| crystal | system | method | remark | result |
|---|---|---|---|---|
| Ru(dmbd)(CO)3 adsorbed on Ru(0001) precovered with 5.0 O per nm² | 1.59 nm² cell, dmbd: 2,3-dimethylbutadiene | r2SCAN+rVV10//rev-vdW-DF2 | the same calculation in rev-vdW-DF2 missed its lab check on clean surfaces | adsorption energy (negative if bound) -3.50 eV |
| adsorbed XeF2 on clean anatase-TiO2(101) | undissociated, 0.86 molecules/nm² | rev-vdW-DF2//r2SCAN+rVV10 | not checked against measurements; at best metastable, as a reacted form is lower in r2SCAN+rVV10 | adsorption energy (negative if bound) -0.68 eV |
| SiI4 adsorbate on NH2/NH-terminated β-Si3N4(0001) (6.0 NH2 nm⁻², 6.0 NH nm⁻²) | undissociated, 0.67 molecules/nm² | r2SCAN+rVV10 | not checked against measurements | adsorption energy (negative if bound) -0.54 eV |
| adsorbed Zn(C2H5)F on Ir(111) | - | r2SCAN+rVV10//rev-vdW-DF2 | the same calculation in rev-vdW-DF2 missed its lab check; some starts fell apart, so it may be short-lived | adsorption energy (negative if bound) -1.76 eV; formation energy (against Zn(s), CH4(g), HF(g) and H2(g)) 0.34 eV |
| VCp2 adsorbed on α-cristobalite SiO2(101) with 4.9 single silanols per nm² | undissociated, 0.61 molecules/nm² | ωB97M-V//r2SCAN+rVV10 | the same calculation in r2SCAN+rVV10 missed its lab check | adsorption energy (negative if bound) -0.74 eV |
| SiF2 adsorbed on Mo(110) precovered with 10.7 O per nm² | 1.12 nm² cell | RPBE//rev-vdW-DF2 | the same calculation in rev-vdW-DF2 missed its lab check on clean surfaces; the layer rearranges into a higher form than its reference, and a lower one may exist; the layer has a lower arrangement that the search missed | adsorption energy (negative if bound) -1.13 eV; change in adsorption energy from the clean surface (positive if weaker) 0.80 eV |
| CO adsorbed on Si(100)-(2×1), with one F on each dimer atom | coverage 0.85 per nm², intact | r2SCAN+rVV10 | not checked against measurements; at best metastable, as a reacted form is lower in r2SCAN+rVV10 | adsorption energy (negative if bound) -0.26 eV |
| HfBr4 on hydroxylated α-Al2O3(0001) with 15.3 bridging OH per nm² | undissociated, 0.73 molecules/nm² | rev-vdW-DF2//r2SCAN+rVV10 | not checked against measurements | adsorption energy (negative if bound) -2.42 eV |